Calculated properties

* Ga2 In5 Sn4 (space group C2/m), neutral indium vacancy (9-fold site), 33-atom cell: DFT-r2SCAN electronic density of states near the Fermi level (within about 0.4 eV) 0.448 states/eV per atom
* ordered CdSe₀.₅S₀.₅ (space group P4̄m2): HSE06@PBE calculated band gap 1.7 eV
* Nb1 S1 Se3 W1 (space group Pmn2₁), two-dimensional (2D) nanosheet, 2 layers: HSE06+D3(BJ) calculated band gap 0.0 eV
* Al1 Cl6 Fr2 Na1(110) surface (space group Fm3̄m), 10.9 Å film: DFT-HSE06 valence band maximum below the vacuum level 7.4 eV
* La4Sc, (110) film, about 8 Å thick ({100} on the underlying cubic axes): vdW-DF3-opt2 electronic density of states near the Fermi level (within about 0.2 eV) 1.783 states/eV per atom
* ordered W₀.₅Mo₀.₅CuAl₄ (space group P312), substitutional zinc impurity at the aluminum site (next to 6 Al, 3 Cu and 3 W), 1 in 24: vdW-DF3-opt1 electronic density of states near the Fermi level (within about 0.4 eV) 0.561 states/eV per atom
* Li2AlBS4 (space group I-4), Si substituting for B, 1 in 8: SCAN+rVV10 (remark: doubtful: it includes the strain energy of another functional's geometry) substitution energy 1.5 eV
* AuSnBi (space group F-43m): DFT-PBEsol lowest zone-center optical phonon frequency (negative if imaginary) 87.76 cm^-1